First-principles data

TaTi$_6$Sc [P$\bar{6}$m2, no. 187]
functional: PET-OMAD-S (machine-learned potential)
elastic tensor component C$_{44}$: 32.03 GPa

GaInSeTe [P$\bar{6}$m2, no. 187]
functional: optB88-vdW
average volume per atom: 31.4 Å³ per atom

TaLiO$_3$ [Cmcm, no. 63]
functional: DFT (PBE)
ΔE$_f$: -2.58 eV atom⁻¹
measured: TaLiO3 (hexagonal, R3c): formation enthalpy = -1419.2 kJ/mol (298 K)

SnZrS$_4$ [C2/m, no. 12]
functional: vdW-DF-cx
electronic density of states near the Fermi level (within about 0.4 eV): 0.122 states/eV per atom

SnInAg$_2$ [P3m1, no. 156]
functional: DFT-LDA
remark: doubtful: it includes the strain energy of another functional's geometry
ΔE$_f$: 0.07 eV atom⁻¹

BAs [P6$_3$/mmc, no. 194], +3% uniaxial deformation along [11$\bar{2}$0]
functional: DFT-LDA
strain energy E$_s$: 15.27 meV atom⁻¹
uniaxial stress (+ tensile, − compressive): 9.106 GPa

MnCdPI [Cm, no. 8], +2% biaxial strain parallel to (001)
functional: DFT (PBEsol)
average volume per atom: 24.4 Å³ per atom

Al$_3$Pt$_5$ [Pbam, no. 55], -2.4% biaxial strain parallel to (001)
functional: PET-OMat-S (machine-learned potential)
average volume per atom: 14.6 Å³ per atom

B$_6$PSb$_5$ [P3m1, no. 156]
functional: PET-OMat-S (machine-learned potential)
bulk elastic modulus: 105 GPa

BiPO$_5$ [Cc, no. 9]
functional: PBE+D3(BJ)
remark: doubtful: it includes the strain energy of another functional's geometry
ΔE$_f$: -1.49 eV atom⁻¹

OsSbS [P2$_1$/c, no. 14], +4.5% uniaxial deformation along [100]
functional: DFT (PBEsol)
m$_e$*: 0.69 m_0

MoS$_2$, two-dimensional structure, uniaxially strained by +2% along a shortest lattice vector
functional: DFT (PBE)
min. optical phonon freq. at Γ (imag. as negative): 272.5 cm^-1